{"formula": "amorphous gallium-zinc oxide (1:2 Ga:Zn)", "case": "O atom (bonded to 4 Zn; 3.22 Å from the defect) at an O vacancy holding one H (charge +1; as H on metal; the missing O was bonded to 1 Ga and 3 Zn; nearest metals Zn at 1.8 Å, Zn at 1.9 Å, Zn at 2.8 Å, Ga at 3.0 Å and Zn at 3.2 Å)", "xc": "r2SCAN", "remark": "not checked against measurements; a learned potential made the glass; includes a lasting rearrangement of the glass; without the cell's charged background, about 0.2 eV higher per unit of positive charge; with the core hole its sign may differ", "O 1s binding energy shift without final-state effects, relative to the O average in the defect-free film [eV]": -0.14, "defect-induced initial-state shift in the O 1s binding energy of the same atom [eV]": -0.01}
{"formula": "α-cristobalite SiO2(101) with 4.9 NH2 per 100 Å²", "case": "etch step (*O)3Si(NH2) + HF(g) → (*O)2SiF(NH2) + *OH (HF breaking the Si-O back bond), 1.63 nm² surface cell", "xc": "HSE06-D3(BJ)//r2SCAN+rVV10", "remark": "not checked against measurements; the surface is metastable, as it has a lower form", "adsorption energy ΔE_ads of the unreacted species (more negative = more strongly bound) [eV]": -0.65, "reaction energy ΔE_r (product relative to isolated reactants) [eV]": 0.28, "reaction energy at the most favourable site found (product relative to separated reactants) [eV]": -0.43}
{"formula": "CrSi2", "sg": "P6222", "case": "C40 structure, in shear on (11-21) along [1-100], other stresses relaxed", "xc": "r2SCAN", "strain energy at 21% shear strain [meV atom⁻¹]": 242.1, "strain energy at 24.5% shear strain [meV atom⁻¹]": 304.8, "strain energy at 28% shear strain [meV atom⁻¹]": 357.8}
{"formula": "clean (110) surface of molybdenum", "case": "Si atom (bonded to 3 H and N, and to 2 Mo of the surface) of intact adsorbed SiH3(NEt2), adsorption density 0.89 nm⁻²", "xc": "RPBE ΔSCF on r2SCAN+rVV10 geometries", "remark": "its lab check passed, but had no case like this; at best metastable, as a reacted form is lower", "Si 2p3/2 BE (vs. E_F, one-point calibration to experiment) [eV]": 100.33}
{"formula": "hydroxylated monoclinic HfO2(-111), with 2.3 terminal OH and 2.3 bridging OH per nm²", "case": "band of the Hf-O stretch of OH bonded to Hf and Ru (one mode per cell) at the reacting site after the step O-H* + Ru(EtCp)(dmpd) → O-Ru(EtCp)* + Hdmpd (dmpd = 2,4-dimethylpentadienyl), 1.3 nm² cell", "xc": "r2SCAN+rVV10", "remark": "not checked against measurements; the product may have lower forms", "per-cell infrared absorption intensity for light polarized normal to the surface [km/mol]": 0.5}
{"formula": "adsorbate-free Si(100) with buckled Si-Si dimers in a p(2×2) arrangement", "case": "N atom (in C8H21N2Si; bonded to H, C and Si, and to Si of the surface) of reacted SiH2(NHtBu)2 (split into C8H21N2Si (on Si) and H (on Si)), adsorption density 0.42 nm⁻²", "xc": "HSE06 ΔSCF on r2SCAN+rVV10 geometries", "remark": "not checked against measurements; other products may be lower", "core-level N 1s binding-energy shift (relative to N bonded to H, C and Si in gaseous SiH2(NHtBu)2) [eV]": 1.22}
{"formula": "hydroxylated rutile SnO2(110) with 4.7 terminal OH and 4.7 bridging OH per nm²", "case": "reaction O-H* + SnBr4 → O-SnBr3* + HBr (first ligand exchange), 1.29 nm² surface cell", "xc": "HSE06-D3(BJ)//r2SCAN+rVV10", "remark": "not checked against measurements; sensitive to the slab's thickness", "E_ads of the unreacted molecule (negative = bound) [eV]": -0.86, "ΔE_rxn from the separated reactants to the separated products [eV]": 0.04, "reaction energy from separated reactants to adsorbed products, before desorption [eV]": -0.38, "product desorption energy [eV]": 0.42}
{"formula": "substrate-free ZrO2 film 6 cation layers thick, cut parallel to the (001) plane of the tetragonal P42/nmc crystal", "case": "hkl in the 3.6 × 3.6 × 5.2 Å cell setting, 1 HF/26 Å² adsorbed on each face", "xc": "PBEsol on r2SCAN+rVV10 geometries", "remark": "not checked against measurements; the film left that phase as it relaxed, and what it became depends on the search; the bare film is only metastable", "ΔE per adsorbed HF with respect to the clean film (negative when adsorption is favored) [eV]": -2.237}
{"formula": "the aqueous cleavage of the Si-N bond of Si(NH2)2(OH)-NHSiH3 (a cluster model of silicon nitride) by HF2⁻", "case": "6 further explicit waters, etchant at 1 mol/L, associative path", "xc": "ωB97M-V/SMD//B3LYP-D4", "remark": "this method missed its lab check; probably overstates the barrier, as another protonated group would leave first; a lower path may exist; ωB97M-V's Si-N barriers are far below those from measured etch rates", "gas-phase electronic contribution to the activation free energy at 25 °C [kJ/mol]": 111.4, "solvation part of ΔG_act (continuum model, T = 25 °C) [kJ/mol]": -28.4, "ZPE correction to the activation free energy at 25 °C [kJ/mol]": -15.5, "thermal enthalpy term ΔH‡_therm of the Gibbs energy of activation at 25 °C [kJ/mol]": -3.7, "−TΔS‡ at 25 °C [kJ/mol]": 7.4}
{"formula": "amorphous gallium-zinc oxide (2:1 Ga:Zn)", "case": "O atom (bonded to 3 Ga; 3.51 Å from the defect) at an O vacancy holding one H (charge -1; as H on metal; the missing O was bonded to 2 Ga and 2 Zn; nearest metals Ga at 1.8 Å, Zn at 2.1 Å, Zn at 2.1 Å, Ga at 2.4 Å and Ga at 3.3 Å)", "xc": "LAK on r2SCAN geometries", "remark": "such values missed their lab check; a learned potential made the glass; metals trap two of the electrons; includes a lasting rearrangement of the glass", "C_Q(¹⁷O) [MHz]": 5.96}
{"formula": "SiCl2F(a) → SiClF(a) + Cl(a) on Ti5Si3(0001)-Si/Ti", "xc": "harmonic transition-state theory on r2SCAN+rVV10//rev-vdW-DF2", "remark": "the same calculation in rev-vdW-DF2 missed its lab check on barriers; run without spin, with rev-vdW-DF2's change with spin added; the program warned about an electronic state", "200 °C forward rate constant, log10(k/s⁻¹)": 4.0, "300 °C forward rate constant, log10(k/s⁻¹)": 5.5, "400 °C forward rate constant, log10(k/s⁻¹)": 6.6, "300 °C reverse rate constant per site at unit coverages, log10(k/s⁻¹)": -6.0}
{"formula": "the reaction CH3C(CH3)NCH* → CH3C(CH3)N* + CH* on Al-terminated NiAl(100)", "xc": "harmonic transition-state theory on rev-vdW-DF2", "remark": "this method missed its lab check on barriers; a structure isn't fully relaxed", "200 °C forward rate constant, log10(k/s⁻¹)": 5.1, "300 °C forward rate constant, log10(k/s⁻¹)": 6.6, "400 °C forward rate constant, log10(k/s⁻¹)": 7.7, "300 °C reverse rate constant per site at unit coverages, log10(k/s⁻¹)": -3.8}
{"formula": "rhombohedral perovskite AlLaO3", "case": "H_i-F_O associate, charge state 0", "xc": "r2SCAN", "remark": "such values missed their lab check", "O 1s E_B(defective) − E_B(pristine) in the initial-state picture for an atom 2.5 Å from the defect centre [eV]": 0.14, "initial-state O 1s BE shift vs. pristine bulk (one atom at 2.6 Å from the defect center, lower-valued of 2 distinct environments there) [eV]": 0.03, "initial-state ΔE_B(O 1s) w.r.t. perfect crystal (one atom at r = 2.6 Å from defect center, higher-valued of 2 site types at this r) [eV]": 0.14, "O 1s E_B(defective) − E_B(pristine) in the initial-state picture for an atom 2.7 Å from the defect centre [eV]": 0.01, "O 1s E_B(defective) − E_B(pristine) in the initial-state picture for an atom 2.8 Å from the defect centre [eV]": -0.17, "initial-state O 1s BE shift vs. pristine bulk (one atom at 2.9 Å from the defect center, lower-valued of 2 distinct environments there) [eV]": -0.33}
{"formula": "BN", "sg": "F-43m", "case": "Mg_B-Be_B associate, q = -1, S = 1/2, approximate Cs symmetry", "xc": "PBEsol on HSE06 geometries", "integrated spin density summed over all B sites [electrons]": 0.02, "integrated spin density summed over all Be sites [electrons]": 0.01, "integrated spin density summed over all Mg sites [electrons]": 0.03, "integrated spin density summed over all N sites [electrons]": 0.94}
{"formula": "Mn at the (11-24)[1-100] symmetric tilt grain boundary of hcp Ru", "case": "one impurity atom per 0.65 nm²", "xc": "RPBE", "remark": "only its sign in r2SCAN was checked against measurements", "effect of solute on work of separation, per solute atom, Rice-Wang (positive = cohesion-enhancing, negative = embrittling), ground-state solute site on either fracture surface [eV]": -0.64}
{"formula": "amorphous gallium-zinc oxide (1:5 Ga:Zn)", "case": "Zn atom (bonded to 4 O; 3.49 Å from the defect) at interstitial H (charge -1; as a hydroxyl; nearest metals Zn at 2.4 Å, Zn at 2.6 Å, Zn at 2.7 Å, Zn at 2.7 Å and Zn at 2.7 Å)", "xc": "r2SCAN", "remark": "such values missed their lab check; a learned potential made the glass; metals trap two of the electrons, and in HSE06 such forms are almost never as stable as charge +1; includes a lasting rearrangement of the glass", "C_Q(⁶⁷Zn) [MHz]": 37.3, "η_Q": 0.35}